Computed values

[HSE06 ΔSCF on r2SCAN+rVV10 geometries] α-cristobalite SiO2(101) with 2.4 OSiMe3 and 2.4 OH per nm², Si atom (in a molecule with no bond to the surface; bonded to 3 O and C) of intact adsorbed (3-aminopropyl)triethoxysilane, coverage 0.61 per nm² (remark: its lab check passed, but had no case like this; one of several forms of this termination): binding energy Eb of the silicon 2p3/2 level with respect to the vacuum level of the surface without adsorbates (calibrated to one measured line) = 106.54 eV, Si 2p3/2 binding energy shift relative to the substrate peak = -1.33 eV
[PBEsol ΔSCF on r2SCAN+rVV10 geometries] H/Si(100)-(2×1) (1 ML, one H per dimer atom), surface Si atom (bonded to 3 Si, and to Ni of the adsorbate; 1.3 Å below the adsorbate-free surface's top heavy atom; one of 2 alike) beside the adsorbed product of the step Si-H* + NiCp2 → Si-Ni(C5H5)* + CpH, coverage 0.85 per nm² (remark: its lab check passed, but had no case like this; the product may have lower forms): binding energy Eb of the silicon 2p3/2 level with respect to the vacuum level of the surface without adsorbates (calibrated to one measured line) = 104.02 eV, Si 2p3/2 binding energy shift relative to the substrate peak = 0.03 eV
[r2SCAN ΔSCF on r2SCAN+rVV10 geometries] Si0.5Ge0.5(100)-(2×1), with one Cl on each dimer atom, surface Si atom (bonded to 2 Si and Ge, and to O of the adsorbate; 3.5 Å below the adsorbate-free surface's top heavy atom) beside reacted H2O2 (split into 2 × OH (on Si)), coverage 0.82 per nm² (remark: one random arrangement of the alloy; other products may be lower): binding energy Eb of the silicon 2p3/2 level with respect to the vacuum level of the surface without adsorbates (calibrated to one measured line) = 106.14 eV, Si 2p3/2 binding energy shift relative to the substrate peak = 0.83 eV, ΔBE_initial(Si 2p3/2) vs. substrate peak = 0.50 eV, ΔBE_final(Si 2p3/2) vs. substrate peak = 0.33 eV
[r2SCAN ΔSCF on r2SCAN+rVV10 geometries] bare β-Si3N4 (10-10) surface, surface Si atom (bonded to 4 N; 0.6 Å below the adsorbate-free surface's top heavy atom; one of 3 alike) beside intact adsorbed EtOH, coverage 0.76 per nm² (remark: its lab check passed, but had no case like this; a bond of the surface opens): binding energy Eb of the silicon 2p3/2 level with respect to the vacuum level of the surface without adsorbates (calibrated to one measured line) = 108.29 eV, Si 2p3/2 binding energy shift relative to the substrate peak = 0.90 eV, ΔBE_initial(Si 2p3/2) vs. substrate peak = 0.99 eV, ΔBE_final(Si 2p3/2) vs. substrate peak = -0.09 eV